First-principles data

ordered Hg0.2Cd0.8Te (space group R3m, rhombohedral) by r²SCAN + SOC → valence spin splitting 0.00 meV, conduction spin splitting 0.00 meV, conduction spin splitting coefficient α 0.20 eV Å
Al2Mg (space group P6_3/mmc, hexagonal) by r²SCAN → nearest neighbours (Al–Al) 2.64 Å, nearest neighbours (Mg–Al) 3.13 Å
AlLaGe (space group I4_1md, tetragonal) by r²SCAN → electrons per atom (filled shells, La 5d) 2.3, band centre from the Fermi level (filled shells, La 5d) -2.16 eV, electrons per atom (filled shells, La 4f) 0.1, band centre from the Fermi level (filled shells, La 4f) -1.94 eV, electrons per atom (filled shells, Al 3p) 2.0, band centre from the Fermi level (filled shells, Al 3p) -3.34 eV
MnIr2 (space group Cm) by r²SCAN → mean Bader basin volume (Mn) 10.0 Å³, mean Bader basin volume (Ir) 16.0 Å³
Rh4IrPt7 (space group P-3m1) by r²SCAN → unscreened plasma energy of free electrons 7.16 eV, least unscreened plasma energy over polarisations 6.57 eV, plasmonic quality −ε1/ε2 at 633 nm 1.2, sunlight absorbed by an opaque piece 17 %, daylight through a 10 nm film 14 %, width of hyperbolic range 0.00 eV
SnSr2F8 (space group Cm, monoclinic), 119Sn Mössbauer spectrum by r²SCAN → isomer shift against CaSnO3 or SnO2 (Sn) -0.32 mm/s, quadrupole splitting (Sn) -1.05 mm/s, field gradient Vzz (Sn) 12.7 ×10²¹ V/m², field gradient's asymmetry (Sn) 0.10
NiCaSrF6 (space group P-31c, trigonal) by r²SCAN+U → Curie Weiss temperature -0.11 K
GaIr4Sc3 (space group Pmmm, orthorhombic) by r²SCAN → elastic constant (C11) 259 GPa, elastic constant (C12) 158 GPa, elastic constant (C13) 155 GPa, elastic constant (C22) 296 GPa, elastic constant (C23) 124 GPa, elastic constant (C33) 312 GPa